First-principles data

* GeSi4C [Cm]: r2SCAN (remark: without LO-TO splitting) highest zone-center phonon frequency 727 cm-1
* Zr5NbC2N4 [Amm2]: PBEsol density of states within about 0.4 eV of the Fermi level 0.527 states/eV per atom, shear modulus (Hill average) 77.72 GPa, Young's modulus (Hill average) 208.1 GPa, Poisson's ratio (Hill average) 0.339, longitudinal speed of sound in a polycrystal 6.908 km/s, transverse speed of sound in a polycrystal 3.409 km/s